At the r2SCAN+rVV10 level, Li₄PdCrO₆ (space group C2, #5) shows a heat of formation of -1.87 eV/atom.
According to r2SCAN meta-GGA, Nb₅AlSn₂ (space group I4/mcm, #140) has a total magnetic moment per atom of 0.00 μ_B/atom.